DFT results

| formula | system | functional | remark | result |
|---|---|---|---|---|
| gaseous SiCl3F | p = 10 Pa, p(N₂) = 100 Pa | unimolecular rate theory on PBE0-D3(BJ) | the same calculation in ωB97M-V missed its lab check on main-group rates | log10 of the upper limit to the total single-step unimolecular decomposition rate in s⁻¹ at 100 °C -46.5; log10 of the upper limit to the total single-step unimolecular decomposition rate in s⁻¹ at 200 °C -33.3; log10 of the upper limit to the total single-step unimolecular decomposition rate in s⁻¹ at 300 °C -24.9; log10 of the upper limit to the total single-step unimolecular decomposition rate in s⁻¹ at 400 °C -19.1 |
| gaseous PhMe | p = 10 Pa, p(N₂) = 100 Pa | unimolecular rate theory on CCSD(T)//PBE0-D3(BJ) | the same calculation in ωB97M-V missed its lab check on main-group rates; faster routes may be missing | log10 of the upper limit to the total single-step unimolecular decomposition rate in s⁻¹ at 100 °C -36.6; log10 of the upper limit to the total single-step unimolecular decomposition rate in s⁻¹ at 200 °C -25.4; log10 of the upper limit to the total single-step unimolecular decomposition rate in s⁻¹ at 300 °C -18.1; log10 of the upper limit to the total single-step unimolecular decomposition rate in s⁻¹ at 400 °C -12.9; temperature at which the upper bound on the total single-step unimolecular decomposition rate constant reaches 0.01 s⁻¹ 785 °C |
| gaseous CH3CH(CH3)CHC(CH3)CH3 | p = 10 Pa, p(N₂) = 100 Pa | unimolecular rate theory on PBE0-D3(BJ) | the same calculation in ωB97M-V missed its lab check on main-group rates; faster routes may be missing | log10 of the upper limit to the total single-step unimolecular decomposition rate in s⁻¹ at 100 °C -20.7; log10 of the upper limit to the total single-step unimolecular decomposition rate in s⁻¹ at 200 °C -12.3; log10 of the upper limit to the total single-step unimolecular decomposition rate in s⁻¹ at 300 °C -6.7; log10 of the upper limit to the total single-step unimolecular decomposition rate in s⁻¹ at 400 °C -2.8; temperature at which the upper bound on the total single-step unimolecular decomposition rate constant reaches 0.01 s⁻¹ 425 °C |
| gaseous Ir(EtCp)(CO)2 | 10 Pa in 100 Pa of N2 | unimolecular rate theory on ωB97M-V//PBE0-D3(BJ) | this method missed its lab check on main-group rates; the fastest channel needs a change of spin, so may be far slower; a ground state's spin is unsure | log10 of the upper limit to the total single-step unimolecular decomposition rate in s⁻¹ at 100 °C -19.0; log10 of the upper limit to the total single-step unimolecular decomposition rate in s⁻¹ at 200 °C -11.0; log10 of the upper limit to the total single-step unimolecular decomposition rate in s⁻¹ at 300 °C -5.8; log10 of the upper limit to the total single-step unimolecular decomposition rate in s⁻¹ at 400 °C -2.2; temperature at which the upper bound on the total single-step unimolecular decomposition rate constant reaches 0.01 s⁻¹ 405 °C |
| gaseous Rh(cod)Cp | 10 Pa in 100 Pa of N2, cod: 1,5-cyclooctadiene | unimolecular rate theory on ωB97M-V//PBE0-D3(BJ) | this method missed its lab check on main-group rates; faster routes may be missing; the fastest channel needs a change of spin, so may be far slower; unsure, as CCSD(T) disagrees | log10 of the upper limit to the total single-step unimolecular decomposition rate in s⁻¹ at 100 °C -26.1; log10 of the upper limit to the total single-step unimolecular decomposition rate in s⁻¹ at 200 °C -16.3; log10 of the upper limit to the total single-step unimolecular decomposition rate in s⁻¹ at 300 °C -9.9; log10 of the upper limit to the total single-step unimolecular decomposition rate in s⁻¹ at 400 °C -5.5; temperature at which the upper bound on the total single-step unimolecular decomposition rate constant reaches 0.01 s⁻¹ 505 °C |
| gaseous Co(acac)3 | 10 Pa in 100 Pa of N2, acac: acetylacetonate | unimolecular rate theory on PBE0-D3(BJ) | the same calculation in ωB97M-V missed its lab check on main-group rates; the fastest channel needs a change of spin, so may be far slower | log10 of the upper limit to the total single-step unimolecular decomposition rate in s⁻¹ at 100 °C 1.9; log10 of the upper limit to the total single-step unimolecular decomposition rate in s⁻¹ at 200 °C 6.1; log10 of the upper limit to the total single-step unimolecular decomposition rate in s⁻¹ at 300 °C 6.8; log10 of the upper limit to the total single-step unimolecular decomposition rate in s⁻¹ at 400 °C 6.8; temperature at which the upper bound on the total single-step unimolecular decomposition rate constant reaches 0.01 s⁻¹ 45 °C |
| gaseous ZrBr4 | p = 10 Pa, p(N₂) = 100 Pa | unimolecular rate theory on ωB97M-V//PBE0-D3(BJ) | this method missed its lab check on main-group rates | log10 of the upper limit to the total single-step unimolecular decomposition rate in s⁻¹ at 100 °C -37.4; log10 of the upper limit to the total single-step unimolecular decomposition rate in s⁻¹ at 200 °C -26.1; log10 of the upper limit to the total single-step unimolecular decomposition rate in s⁻¹ at 300 °C -18.9; log10 of the upper limit to the total single-step unimolecular decomposition rate in s⁻¹ at 400 °C -14.0 |
| gaseous MoOBr4 | 10 Pa in 100 Pa of N2 | unimolecular rate theory on r²SCAN-D4//PBE0-D3(BJ) | the same calculation in ωB97M-V missed its lab check on main-group rates | log10 of the upper limit to the total single-step unimolecular decomposition rate in s⁻¹ at 100 °C -5.6; log10 of the upper limit to the total single-step unimolecular decomposition rate in s⁻¹ at 200 °C -1.7; log10 of the upper limit to the total single-step unimolecular decomposition rate in s⁻¹ at 300 °C 0.7; log10 of the upper limit to the total single-step unimolecular decomposition rate in s⁻¹ at 400 °C 2.3; temperature at which the upper bound on the total single-step unimolecular decomposition rate constant reaches 0.01 s⁻¹ 190 °C |
| gaseous NbH3Cp2 | p = 10 Pa, p(N₂) = 100 Pa | unimolecular rate theory on ωB97M-V//PBE0-D3(BJ) | this method missed its lab check on main-group rates; the fastest channel needs a change of spin, so may be far slower | log10 of the upper limit to the total single-step unimolecular decomposition rate in s⁻¹ at 100 °C 4.8; log10 of the upper limit to the total single-step unimolecular decomposition rate in s⁻¹ at 200 °C 6.1; log10 of the upper limit to the total single-step unimolecular decomposition rate in s⁻¹ at 300 °C 6.6; log10 of the upper limit to the total single-step unimolecular decomposition rate in s⁻¹ at 400 °C 6.7 |
| gaseous Al(CH3)Br2 | p = 10 Pa, p(N₂) = 100 Pa | unimolecular rate theory on CCSD(T)//PBE0-D3(BJ) | the same calculation in ωB97M-V missed its lab check on main-group rates | log10 of the upper limit to the total single-step unimolecular decomposition rate in s⁻¹ at 100 °C -29.8; log10 of the upper limit to the total single-step unimolecular decomposition rate in s⁻¹ at 200 °C -19.8; log10 of the upper limit to the total single-step unimolecular decomposition rate in s⁻¹ at 300 °C -13.5; log10 of the upper limit to the total single-step unimolecular decomposition rate in s⁻¹ at 400 °C -9.3; temperature at which the upper bound on the total single-step unimolecular decomposition rate constant reaches 0.01 s⁻¹ 710 °C |
| gaseous WOBr2 | p = 10 Pa, p(N₂) = 100 Pa | unimolecular rate theory on ωB97M-V//PBE0-D3(BJ) | this method missed its lab check on main-group rates; a ground state's spin is unsure | log10 of the upper limit to the total single-step unimolecular decomposition rate in s⁻¹ at 100 °C -39.1; log10 of the upper limit to the total single-step unimolecular decomposition rate in s⁻¹ at 200 °C -28.2; log10 of the upper limit to the total single-step unimolecular decomposition rate in s⁻¹ at 300 °C -21.2; log10 of the upper limit to the total single-step unimolecular decomposition rate in s⁻¹ at 400 °C -16.3 |
| gaseous NiI2 | p = 10 Pa, p(N₂) = 100 Pa | unimolecular rate theory on PBE0-D3(BJ) | the same calculation in ωB97M-V missed its lab check on main-group rates; spin-orbit coupling is treated only roughly | log10 of the upper limit to the total single-step unimolecular decomposition rate in s⁻¹ at 100 °C -22.3; log10 of the upper limit to the total single-step unimolecular decomposition rate in s⁻¹ at 200 °C -15.5; log10 of the upper limit to the total single-step unimolecular decomposition rate in s⁻¹ at 300 °C -11.0; log10 of the upper limit to the total single-step unimolecular decomposition rate in s⁻¹ at 400 °C -8.0; temperature at which the upper bound on the total single-step unimolecular decomposition rate constant reaches 0.01 s⁻¹ 760 °C |
| gaseous HfF4 | 10 Pa in 100 Pa of N2 | unimolecular rate theory on r²SCAN-D4//PBE0-D3(BJ) | the same calculation in ωB97M-V missed its lab check on main-group rates; faster routes may be missing | log10 of the upper limit to the total single-step unimolecular decomposition rate in s⁻¹ at 100 °C -76.1; log10 of the upper limit to the total single-step unimolecular decomposition rate in s⁻¹ at 200 °C -55.5; log10 of the upper limit to the total single-step unimolecular decomposition rate in s⁻¹ at 300 °C -42.9; log10 of the upper limit to the total single-step unimolecular decomposition rate in s⁻¹ at 400 °C -34.1 |
| gaseous OCHCHCO | 10 Pa in 100 Pa of N2 | unimolecular rate theory on r²SCAN-D4//PBE0-D3(BJ) | the same calculation in ωB97M-V missed its lab check on main-group rates; faster routes may be missing; the fastest channel needs a change of spin, so may be far slower; a species has a lower, rearranged form | log10 of the upper limit to the total single-step unimolecular decomposition rate in s⁻¹ at 100 °C -29.3; log10 of the upper limit to the total single-step unimolecular decomposition rate in s⁻¹ at 200 °C -19.7; log10 of the upper limit to the total single-step unimolecular decomposition rate in s⁻¹ at 300 °C -13.6; log10 of the upper limit to the total single-step unimolecular decomposition rate in s⁻¹ at 400 °C -9.4; temperature at which the upper bound on the total single-step unimolecular decomposition rate constant reaches 0.01 s⁻¹ 710 °C |
| gaseous Si(CH3)3(OC(CF3)(CHC(CF3)(O))) | 10 Pa in 100 Pa of N2 | unimolecular rate theory on ωB97M-V//PBE0-D3(BJ) | this method missed its lab check on main-group rates; faster routes may be missing | log10 of the upper limit to the total single-step unimolecular decomposition rate in s⁻¹ at 100 °C -4.0; log10 of the upper limit to the total single-step unimolecular decomposition rate in s⁻¹ at 200 °C 0.6; log10 of the upper limit to the total single-step unimolecular decomposition rate in s⁻¹ at 300 °C 3.5; log10 of the upper limit to the total single-step unimolecular decomposition rate in s⁻¹ at 400 °C 5.6; temperature at which the upper bound on the total single-step unimolecular decomposition rate constant reaches 0.01 s⁻¹ 135 °C |
| gaseous Ru(C2H5)Cp(CO)2 | p = 10 Pa, p(N₂) = 100 Pa | unimolecular rate theory on CCSD(T)//PBE0-D3(BJ) | the same calculation in ωB97M-V missed its lab check on main-group rates | log10 of the upper limit to the total single-step unimolecular decomposition rate in s⁻¹ at 100 °C -1.8; log10 of the upper limit to the total single-step unimolecular decomposition rate in s⁻¹ at 200 °C 2.4; log10 of the upper limit to the total single-step unimolecular decomposition rate in s⁻¹ at 300 °C 5.0; log10 of the upper limit to the total single-step unimolecular decomposition rate in s⁻¹ at 400 °C 6.2; temperature at which the upper bound on the total single-step unimolecular decomposition rate constant reaches 0.01 s⁻¹ 95 °C |
| gaseous AlBrCl2 | p = 10 Pa, p(N₂) = 100 Pa | unimolecular rate theory on ωB97M(2)//PBE0-D3(BJ) | the same calculation in ωB97M-V missed its lab check on main-group rates | log10 of the upper limit to the total single-step unimolecular decomposition rate in s⁻¹ at 100 °C -43.3; log10 of the upper limit to the total single-step unimolecular decomposition rate in s⁻¹ at 200 °C -31.5; log10 of the upper limit to the total single-step unimolecular decomposition rate in s⁻¹ at 300 °C -23.8; log10 of the upper limit to the total single-step unimolecular decomposition rate in s⁻¹ at 400 °C -18.5 |
| gaseous CH3CHCCCH2 | 10 Pa in 100 Pa of N2 | unimolecular rate theory on CCSD(T)//PBE0-D3(BJ) | the same calculation in ωB97M-V missed its lab check on main-group rates; faster routes may be missing | log10 of the upper limit to the total single-step unimolecular decomposition rate in s⁻¹ at 100 °C -28.9; log10 of the upper limit to the total single-step unimolecular decomposition rate in s⁻¹ at 200 °C -19.1; log10 of the upper limit to the total single-step unimolecular decomposition rate in s⁻¹ at 300 °C -12.6; log10 of the upper limit to the total single-step unimolecular decomposition rate in s⁻¹ at 400 °C -8.0; temperature at which the upper bound on the total single-step unimolecular decomposition rate constant reaches 0.01 s⁻¹ 600 °C |
| gaseous SiI4 | p = 10 Pa, p(N₂) = 100 Pa | unimolecular rate theory on ωB97M-V//PBE0-D3(BJ) | this method missed its lab check on main-group rates | log10 of the upper limit to the total single-step unimolecular decomposition rate in s⁻¹ at 100 °C -20.2; log10 of the upper limit to the total single-step unimolecular decomposition rate in s⁻¹ at 200 °C -13.0; log10 of the upper limit to the total single-step unimolecular decomposition rate in s⁻¹ at 300 °C -8.5; log10 of the upper limit to the total single-step unimolecular decomposition rate in s⁻¹ at 400 °C -5.4; temperature at which the upper bound on the total single-step unimolecular decomposition rate constant reaches 0.01 s⁻¹ 565 °C |
| gaseous BH2N(C(CH3)(NCH3))(CH3) | p = 10 Pa, p(N₂) = 100 Pa | unimolecular rate theory on r²SCAN-D4//PBE0-D3(BJ) | the same calculation in ωB97M-V missed its lab check on main-group rates; faster routes may be missing | log10 of the upper limit to the total single-step unimolecular decomposition rate in s⁻¹ at 100 °C -21.1; log10 of the upper limit to the total single-step unimolecular decomposition rate in s⁻¹ at 200 °C -12.8; log10 of the upper limit to the total single-step unimolecular decomposition rate in s⁻¹ at 300 °C -7.4; log10 of the upper limit to the total single-step unimolecular decomposition rate in s⁻¹ at 400 °C -3.6; temperature at which the upper bound on the total single-step unimolecular decomposition rate constant reaches 0.01 s⁻¹ 455 °C |
| gaseous cyclo[CH(CH3)CH2CH2CH2CH2CH2] | p = 10 Pa, p(N₂) = 100 Pa | unimolecular rate theory on ωB97M-V//PBE0-D3(BJ) | this method missed its lab check on main-group rates; faster routes may be missing | log10 of the upper limit to the total single-step unimolecular decomposition rate in s⁻¹ at 100 °C -32.9; log10 of the upper limit to the total single-step unimolecular decomposition rate in s⁻¹ at 200 °C -21.9; log10 of the upper limit to the total single-step unimolecular decomposition rate in s⁻¹ at 300 °C -14.6; log10 of the upper limit to the total single-step unimolecular decomposition rate in s⁻¹ at 400 °C -9.6; temperature at which the upper bound on the total single-step unimolecular decomposition rate constant reaches 0.01 s⁻¹ 640 °C |
| gaseous MoO2Br2 | p = 10 Pa, p(N₂) = 100 Pa | unimolecular rate theory on ωB97M(2)//PBE0-D3(BJ) | the same calculation in ωB97M-V missed its lab check on main-group rates | log10 of the upper limit to the total single-step unimolecular decomposition rate in s⁻¹ at 100 °C -32.9; log10 of the upper limit to the total single-step unimolecular decomposition rate in s⁻¹ at 200 °C -22.9; log10 of the upper limit to the total single-step unimolecular decomposition rate in s⁻¹ at 300 °C -16.5; log10 of the upper limit to the total single-step unimolecular decomposition rate in s⁻¹ at 400 °C -12.0 |
| gaseous NH3 | p = 10 Pa, p(N₂) = 100 Pa | unimolecular rate theory on PBE0-D3(BJ) | the same calculation in ωB97M-V missed its lab check on main-group rates | log10 of the upper limit to the total single-step unimolecular decomposition rate in s⁻¹ at 100 °C -49.6; log10 of the upper limit to the total single-step unimolecular decomposition rate in s⁻¹ at 200 °C -36.8; log10 of the upper limit to the total single-step unimolecular decomposition rate in s⁻¹ at 300 °C -28.5; log10 of the upper limit to the total single-step unimolecular decomposition rate in s⁻¹ at 400 °C -22.7 |
| gaseous CH3N(CH3)CHCH2 | p = 10 Pa, p(N₂) = 100 Pa | unimolecular rate theory on PBE0-D3(BJ) | the same calculation in ωB97M-V missed its lab check on main-group rates; faster routes may be missing | log10 of the upper limit to the total single-step unimolecular decomposition rate in s⁻¹ at 100 °C -20.6; log10 of the upper limit to the total single-step unimolecular decomposition rate in s⁻¹ at 200 °C -12.3; log10 of the upper limit to the total single-step unimolecular decomposition rate in s⁻¹ at 300 °C -6.9; log10 of the upper limit to the total single-step unimolecular decomposition rate in s⁻¹ at 400 °C -3.1; temperature at which the upper bound on the total single-step unimolecular decomposition rate constant reaches 0.01 s⁻¹ 435 °C |
| gaseous WOF | p = 10 Pa, p(N₂) = 100 Pa | unimolecular rate theory on PBE0-D3(BJ) | the same calculation in ωB97M-V missed its lab check on main-group rates; spin-orbit coupling is treated only roughly; a ground state's spin is unsure | log10 of the upper limit to the total single-step unimolecular decomposition rate in s⁻¹ at 100 °C -71.1; log10 of the upper limit to the total single-step unimolecular decomposition rate in s⁻¹ at 200 °C -54.0; log10 of the upper limit to the total single-step unimolecular decomposition rate in s⁻¹ at 300 °C -42.9; log10 of the upper limit to the total single-step unimolecular decomposition rate in s⁻¹ at 400 °C -35.1 |
| gaseous Sc(Me-amd)Cp2 | 10 Pa in 100 Pa of N2, Me-amd: N,N'-dimethylacetamidinate | unimolecular rate theory on CCSD(T)//PBE0-D3(BJ) | the same calculation in ωB97M-V missed its lab check on main-group rates; faster routes may be missing | log10 of the upper limit to the total single-step unimolecular decomposition rate in s⁻¹ at 100 °C -22.6; log10 of the upper limit to the total single-step unimolecular decomposition rate in s⁻¹ at 200 °C -14.2; log10 of the upper limit to the total single-step unimolecular decomposition rate in s⁻¹ at 300 °C -9.4; log10 of the upper limit to the total single-step unimolecular decomposition rate in s⁻¹ at 400 °C -6.0; temperature at which the upper bound on the total single-step unimolecular decomposition rate constant reaches 0.01 s⁻¹ 575 °C |
| gaseous Ru(CH2CHCH2)2(cod) | 10 Pa in 100 Pa of N2, cod: 1,5-cyclooctadiene | unimolecular rate theory on PBE0-D3(BJ) | the same calculation in ωB97M-V missed its lab check on main-group rates; faster routes may be missing | log10 of the upper limit to the total single-step unimolecular decomposition rate in s⁻¹ at 100 °C -10.0; log10 of the upper limit to the total single-step unimolecular decomposition rate in s⁻¹ at 200 °C -3.3; log10 of the upper limit to the total single-step unimolecular decomposition rate in s⁻¹ at 300 °C 1.1; log10 of the upper limit to the total single-step unimolecular decomposition rate in s⁻¹ at 400 °C 4.2; temperature at which the upper bound on the total single-step unimolecular decomposition rate constant reaches 0.01 s⁻¹ 225 °C |
| gaseous CH2CHC(O)CHCHCCH | p = 10 Pa, p(N₂) = 100 Pa | unimolecular rate theory on ωB97M-V//PBE0-D3(BJ) | this method missed its lab check on main-group rates; faster routes may be missing | log10 of the upper limit to the total single-step unimolecular decomposition rate in s⁻¹ at 100 °C -30.4; log10 of the upper limit to the total single-step unimolecular decomposition rate in s⁻¹ at 200 °C -19.7; log10 of the upper limit to the total single-step unimolecular decomposition rate in s⁻¹ at 300 °C -12.7; log10 of the upper limit to the total single-step unimolecular decomposition rate in s⁻¹ at 400 °C -7.8; temperature at which the upper bound on the total single-step unimolecular decomposition rate constant reaches 0.01 s⁻¹ 575 °C |
| gaseous Ir(MeCp)(chd) | 10 Pa in 100 Pa of N2, chd: 1,3-cyclohexadiene | unimolecular rate theory on CCSD(T)//PBE0-D3(BJ) | the same calculation in ωB97M-V missed its lab check on main-group rates; faster routes may be missing | log10 of the upper limit to the total single-step unimolecular decomposition rate in s⁻¹ at 100 °C -31.9; log10 of the upper limit to the total single-step unimolecular decomposition rate in s⁻¹ at 200 °C -21.0; log10 of the upper limit to the total single-step unimolecular decomposition rate in s⁻¹ at 300 °C -13.8; log10 of the upper limit to the total single-step unimolecular decomposition rate in s⁻¹ at 400 °C -8.8; temperature at which the upper bound on the total single-step unimolecular decomposition rate constant reaches 0.01 s⁻¹ 610 °C |
| gaseous NbBr3 | p = 10 Pa, p(N₂) = 100 Pa | unimolecular rate theory on CCSD(T)//PBE0-D3(BJ) | the same calculation in ωB97M-V missed its lab check on main-group rates | log10 of the upper limit to the total single-step unimolecular decomposition rate in s⁻¹ at 100 °C -34.5; log10 of the upper limit to the total single-step unimolecular decomposition rate in s⁻¹ at 200 °C -24.6; log10 of the upper limit to the total single-step unimolecular decomposition rate in s⁻¹ at 300 °C -18.2; log10 of the upper limit to the total single-step unimolecular decomposition rate in s⁻¹ at 400 °C -13.8 |
| gaseous RuF3 | p = 10 Pa, p(N₂) = 100 Pa | unimolecular rate theory on r²SCAN-D4//PBE0-D3(BJ) | the same calculation in ωB97M-V missed its lab check on main-group rates; spin-orbit coupling is treated only roughly | log10 of the upper limit to the total single-step unimolecular decomposition rate in s⁻¹ at 100 °C -34.1; log10 of the upper limit to the total single-step unimolecular decomposition rate in s⁻¹ at 200 °C -24.3; log10 of the upper limit to the total single-step unimolecular decomposition rate in s⁻¹ at 300 °C -18.0; log10 of the upper limit to the total single-step unimolecular decomposition rate in s⁻¹ at 400 °C -13.6 |
| gaseous TiI3 | p = 10 Pa, p(N₂) = 100 Pa | unimolecular rate theory on ωB97M(2)//PBE0-D3(BJ) | the same calculation in ωB97M-V missed its lab check on main-group rates | log10 of the upper limit to the total single-step unimolecular decomposition rate in s⁻¹ at 100 °C -25.5; log10 of the upper limit to the total single-step unimolecular decomposition rate in s⁻¹ at 200 °C -17.6; log10 of the upper limit to the total single-step unimolecular decomposition rate in s⁻¹ at 300 °C -12.5; log10 of the upper limit to the total single-step unimolecular decomposition rate in s⁻¹ at 400 °C -9.0; temperature at which the upper bound on the total single-step unimolecular decomposition rate constant reaches 0.01 s⁻¹ 780 °C |